rev-vdW-DF2 gives Ru substituting for one Mo atom in the first layer of the Mo(100) surface a z(Ru) − z(top atoms of clean surface) of -0.12 angstrom, a displacement Δr of Ru from its nominal lattice site of 0.25 angstrom, a nearest-neighbor Ru–Mo distance of 2.60 angstrom, an atoms-in-molecules (AIM) charge of ruthenium of -0.67 e and a maximum atomic displacement d_max in the host of 0.27 angstrom.
rev-vdW-DF2 gives ruthenium incorporated at one Si lattice site 4.5 Å beneath the IrSi(011) surface (Si-terminated) (axes b < a < c) (remark: a whole plane shifted sideways, so it may depend on the slab's size) a z(Ru) − z(top atoms of clean surface) of -4.46 angstrom, a displacement Δr of Ru from its nominal lattice site of 0.52 angstrom, a nearest-neighbor Ru–Ir distance of 2.45 angstrom, a nearest-neighbor Ru–Si distance of 2.75 angstrom, an atoms-in-molecules (AIM) charge of ruthenium of 0.26 e and a maximum atomic displacement d_max in the host of 0.61 angstrom.
rev-vdW-DF2 predicts that the tetragonal MoSi₂(110) surface (Mo/Si-terminated) containing one Ru-on-Si point defect at a depth of 4.5 Å has a z(Ru) − z(top atoms of clean surface) of -4.48 angstrom, a displacement Δr of Ru from its nominal lattice site of 0.17 angstrom, a nearest-neighbor Ru–Mo distance of 2.51 angstrom, a nearest-neighbor Ru–Si distance of 2.54 angstrom, an atoms-in-molecules (AIM) charge of ruthenium of -0.48 e and a maximum atomic displacement d_max in the host of 0.07 angstrom.